Computed values

N vacancy with added 2 H near the interface of pseudomorphic Al0.25Ga0.75N on GaN(0001), in the GaN, 1.6 Å away from interface 1 with Al₀.₂₅Ga₀.₇₅N, gallium face (0001) by HSE06 (remark: one site in one model) -> total spin magnetic moment (q = -1) 0.00 μ_B
bare low-quartz SiO₂(0001) closed by Si-O-Si bridges, band of the rock of CH3 bonded to N (mixed with the antisymmetric deformation of CH3 bonded to N; the highest in wavenumber of 4 such; one mode per cell) at the reacting site after the step SiMe3(NMe2) → SiMe3* + NMe2*, supercell cross-section 1.4 nm² by PBEsol (remark: not checked against measurements; the product may have lower forms) -> IR intensity per cell from the dynamic dipole normal to the surface 21 km/mol
substitutionally W-doped MgZnO₂ (Pmc21, 6.25% of Zn sites, 1.3×10²¹ cm⁻³), ordered alloy, periodic array of neutral dopants, at the undoped r2SCAN lattice, site symmetry 1, no spin-orbit coupling by LAK on r2SCAN geometries (remark: not checked against measurements; another form is close in energy, and other methods may prefer it) -> calculated mean energy of the lowest majority-channel dopant-induced gap band relative to the valence-band maximum 1.80 eV, calculated bottom of the lowest-lying majority-spin impurity band within the bandgap, relative to the VBM 1.62 eV, calculated top of the lowest majority-spin impurity band in the gap above the valence band edge 1.93 eV, fractional occupation of the lowest-energy majority-spin impurity band in the gap 100 %, share on W of the lowest majority-spin impurity band in the gap 55 %, fraction on the neighbours of W of the lowest majority-spin impurity band in the gap 20 %
amorphous indium zinc oxide with an atomic In:Zn ratio of 1:2, nearest metal to an H on metal at an O vacancy holding one H (charge +1) by HSE06 ΔSCF on r2SCAN geometries (remark: not checked against measurements; a learned potential made the glass; without the cell's charged background, about 0.2 eV higher per unit of positive charge; some sites include a lasting rearrangement of the glass) -> average Zn 2p chemical shift at 18 zinc sites from the mean zinc binding energy in the defect-free film 0.36 eV, Zn 2p XPS binding-energy shift from the element's average in the defect-free film (lowest of 18 sites occupied by Zn) -0.04 eV, Eb(Zn 2p, highest of 18 Zn sites) − Eb(Zn 2p, defect-free film mean) 0.73 eV
diffusion of the Si vacancy along the (112)[1-10] symmetric tilt grain boundary in C11b MoSi2 by RPBE (remark: not checked against measurements) -> [11̄0] migration barrier 1.09 eV, [111̄] migration barrier 1.20 eV, migration barrier along the easiest direction, referenced to bulk 0.56 eV, migration barrier in the easiest direction minus the bulk's, plus the segregation energy -0.77 eV
monoclinic HfO₂ (P2₁/c, monoclinic), Sc-Sc pair (Sc_Hf–Sc_Hf), charge -1, spin 1/2, about C1 symmetry, nucleus: Hf with 7 O at 2.04 to 2.23 Å, 2.21 Å from the atom with the most spin by PBEsol on HSE06 geometries (remark: this charge is never the stable one; the isotropic part lacks core polarization) -> isotropic hyperfine coupling constant of ¹⁷⁷Hf -13.1 MHz, ¹⁷⁷Hf anisotropic hyperfine parameter b (A∥ = a + 2b) -0.41 MHz
wurtzite AlN, Li at the Al position, charge 0, spin 1, about Cs symmetry, nucleus: N with 3 Al at 1.83 to 1.86 Å and 1 Li at 1.90 Å, 3.32 Å from the atom with the most spin, mean of 2 alike by r2SCAN on HSE06 geometries -> ¹⁴N nuclear quadrupole coupling constant -0.58 MHz, integrated spin magnetization in the atom's Voronoi volume 0.119 electrons
near-interface C_O plus F in an a-HfO₂/a-In₂O₃ stack, within non-crystalline In₂O₃, 2.3 Å from interface no. 1 by HSE06 (remark: one site in one model) -> total spin magnetic moment (q = +5) 0.00 μ_B